## gaseous Li2(hmds)2(C4H10O)2 in the saturated vapor over solid Li2(hmds)2(C4H10O)2 (C4H10O has SMILES CCOCC), P-4n2 molecular crystal with 2 formula units in the primitive unit cell
PBE0-D4//rev-vdW-DF2 results
remark: the same calculation in rev-vdW-DF2 missed its lab check on differences between like compounds; melting and decomposition are ignored; this method overstates metal-organics' vapor pressures, on average over tenfold; a very soft mode may overstate the entropy and pressure
mole fraction (at the temperature where the vapor pressure is 1 Torr): 0.96

## gaseous ErC14H19O in the saturated vapor over solid Er2(OtBu)2(C5H5)4, P21/c molecular crystal with 2 formula units in the primitive unit cell
PBE0-D4//rev-vdW-DF2 results
remark: the same calculation in rev-vdW-DF2 missed its lab check on differences between like compounds; melting and decomposition are ignored; this method overstates metal-organics' vapor pressures, on average over tenfold; a very soft mode may overstate the entropy and pressure
mole fraction (at the temperature where the vapor pressure is 1 Torr): 0.58

## gaseous AlC7H16N in the saturated vapor over solid Al2(C5H10N)2(Me)4 (C5H10N has SMILES [NH-]C1CCCC1), molecular solid, SG P41212, 4 f.u./primitive cell
r2SCAN-D4//rev-vdW-DF2 results
remark: the same calculation in rev-vdW-DF2 missed its lab check on differences between like compounds; melting and decomposition are ignored; this method overstates metal-organics' vapor pressures, on average over tenfold
mole fraction (at the temperature where the vapor pressure is 1 Torr): 1.1e-10

## gaseous CdBr2 in the saturated vapor over solid CdBr2, layered structure, space group R-3m, 1 formula unit per primitive cell
r2SCAN-D4//rev-vdW-DF2 results
remark: the same calculation in rev-vdW-DF2 missed its lab check on differences between like compounds; melting and decomposition are ignored; the volume may be wrong, to judge by measurements
mole fraction (at the temperature where the vapor pressure is 1 Torr): 0.99

## gaseous ZnC11H23NO in the saturated vapor over solid Zn2(C9H18NO)2(Et)2 (C9H18NO has SMILES CC1(C)CCCC(C)(C)N1[O-]), molecular crystal, space group P-1, 1 formula unit per primitive cell, an ordered model of a disordered crystal
PBE0-D4//rev-vdW-DF2 results
remark: the same calculation in rev-vdW-DF2 missed its lab check on differences between like compounds; melting and decomposition are ignored; this method overstates metal-organics' vapor pressures, on average over tenfold
mole fraction (at the temperature where the vapor pressure is 1 Torr): 0.0017

## gaseous RhC22H38N4 in the saturated vapor over solid Rh2(C11H19N2)4 (C11H19N2 has SMILES CC(C)(C)c1cc(C(C)(C)C)[n-]n1), molecular crystal, space group C2/c, 2 formula units per primitive cell
r2SCAN+rVV10//rev-vdW-DF2 results
remark: the same calculation in rev-vdW-DF2 missed its lab check on differences between like compounds; melting and decomposition are ignored
mole fraction (at the temperature where the vapor pressure is 1 Torr): 1.6e-09

## gaseous GaC7H16N in the saturated vapor over solid Ga2(C5H10N)2(Me)4 (C5H10N has SMILES [NH-]C1CCCC1), molecular crystal, space group P21, hypothetical packing copied from the Al analogue
PBE0-D4//rev-vdW-DF2 results
remark: the same calculation in rev-vdW-DF2 missed its lab check on differences between like compounds; melting and decomposition are ignored; this method overstates metal-organics' vapor pressures, on average over tenfold
mole fraction (at the temperature where the vapor pressure is 1 Torr): 5.6e-07

## gaseous La2(C4H14NSi2)6 in the saturated vapor over solid La2(C4H14NSi2)6 (C4H14NSi2 has SMILES C[SiH](C)[N-][SiH](C)C), P-1 molecular crystal with 2 formula units in the primitive unit cell
r2SCAN-D4//rev-vdW-DF2 results
remark: the same calculation in rev-vdW-DF2 missed its lab check on differences between like compounds; melting and decomposition are ignored; this method overstates metal-organics' vapor pressures, on average over tenfold
mole fraction (at the temperature where the vapor pressure is 1 Torr): 6.7e-05

## gaseous BiC4H10 in the saturated vapor over solid Bi2(Et)4, P21/c molecular crystal with 2 formula units in the primitive unit cell
PBE0-D4//rev-vdW-DF2 results
remark: the same calculation in rev-vdW-DF2 missed its lab check on differences between like compounds; melting and decomposition are ignored; this method overstates metal-organics' vapor pressures, on average over tenfold
mole fraction (at the temperature where the vapor pressure is 1 Torr): 1.4e-08